Simulation summary

cubic GaN(110) with an orthorhombic Mo<sub>2</sub>C(010) overlayer by r2SCAN+rVV10 (remark: this method failed a lab check: work of separation) -> work of separation 2.94 J/m²
VNi<sub>2</sub>Ga on c-BN(110) by r²SCAN -> interface energy 3.55 J/m²
Cu/Ir by r²SCAN -> interface energy 0.65 J/m², work of separation 3.437 J/m²
amorphous SiO<sub>2</sub>/largely crystalline HfO<sub>2</sub> with a mixed oxide layer of 50% Be and 50% Ge by r²SCAN (remark: a learned potential made the glass) -> threshold shift 0.158 V, added thickness 1.918 Å, energy per cation from its crystalline oxide 0.393 eV
C49-TiSi<sub>2</sub>(021)/Si(110) interface with interstitial O, 1.19×10¹⁴ per cm² by r²SCAN (remark: another sort of site lies lower; an idealized interface; this method failed its lab check) -> shift of the electron barrier (doped less clean) -0.04 eV
cubic HfPdSn(110) covered by cubic ScPtSb(110) by r2SCAN+rVV10 with HSE06 band edges -> valence offset (film less substrate) 0.46 eV, conduction offset (film less substrate) 0.66 eV
hexagonal MoTe<sub>2</sub>(0001) with a hexagonal WN(0001) overlayer by r2SCAN+rVV10 (remark: this method failed a lab check: work of separation) -> work of separation 1.58 J/m²
Y(0001) on BaF2(111) (fluorite structure) by r2SCAN+rVV10 (remark: this method failed a lab check: a work of adhesion's change between two substrates) -> work of separation 0.76 J/m², work of adhesion (at most twice the metal's surface energy) 0.76 J/m², contact angle 112 degrees
LaScO<sub>3</sub>–KTaO<sub>3</sub> heterointerface on La<sub>0.5</sub>Bi<sub>0.5</sub>ScO<sub>3</sub>(001) by a dielectric-dependent hybrid with spin–orbit coupling -> hole barrier from the first layer into the second -0.026 eV, calculated first layer's gap 6.178 eV, calculated second layer's gap 3.669 eV
tetragonal InPS<sub>4</sub>(100) with a tetragonal Sn(101) overlayer by r2SCAN+rVV10 -> shortest distance across 2.57 Å, interface dipole -1.13 eV
cubic Fe(100) on tetragonal OsAl<sub>2</sub>(001) by r2SCAN+rVV10 with HSE06 band edges (remark: this method failed a lab check: a barrier's change between two metals on one substrate) -> electron barrier 0.39 eV, hole barrier 0.65 eV
largely disordered HfPt on amorphous Al2O3 with 4.5 O/nm² between them by r²SCAN (remark: a learned potential made the glass; this method failed its lab check) -> effective work function 4.076 eV
AlN/Al0.5Ga0.5N on Al0.6875Ga0.3125N(0001) by HSE06 with spin–orbit coupling -> electron barrier from the first layer into the second -0.807 eV, calculated first layer's gap 5.461 eV, calculated second layer's gap 4.326 eV
orthorhombic NbB(010) on rhombohedral KDyS<sub>2</sub>(10-14) by r2SCAN+rVV10 with HSE06 band edges (remark: this method failed a lab check: a barrier's change between two metals on one substrate; 4f levels left out) -> electron barrier 0.46 eV, hole barrier 2.70 eV
C in place of N at the interface of Al0.25Ga0.75N on GaN(0001), 2.85×10¹⁴ per cm² by HSE -> segregation energy (from the interior of GaN) -0.01 eV, segregation energy (from the interior of Al0.25Ga0.75N) -0.32 eV, partition energy (inside Al0.25Ga0.75N less inside GaN) 0.32 eV
cubic BP(110) covered by cubic GaP(110) by r2SCAN+rVV10 with HSE06 band edges -> valence offset (film less substrate) -0.42 eV, conduction offset (film less substrate) -0.15 eV